Calculated properties

Crystal; Space group; Method; Magnetic moment per atom [Bohr magnetons per atom]
Fe₆SnSb₃; P6₃/m, no. 176; r²SCAN; 1.6
Ca₂Y₃Ni₁₀Al₂; Imm2, no. 44; r²SCAN; 0.0
skutterudite Co₂Ge₃Te₃; R3̄, no. 148; rev-vdW-DF2; 0.0
Cs₄BiSbO₅; P1̄, no. 2; r2SCAN+rVV10; 0.0
cubic spinel Zn₂SiO₄; -; r²SCAN; 0.0
Cu₁₆Zn₈Ge₇RuS₃₂; P4̄, no. 81; r2SCANh; 0.0
Rb3AlO3; C2/m; r²SCAN; 0.0
Mn₅Al₂B₂; Cmce, no. 64; r²SCAN; 0.0
rhombohedral KNbO₃; -; r²SCAN; 0.0
orthorhombic NbO(PO4); Pnma; r²SCAN; 0.0
BaOs₂B₂; Fddd, no. 70; r²SCAN; 0.0
Li₄Cu₂SbAsS₈; P1, no. 1; r²SCAN; 0.0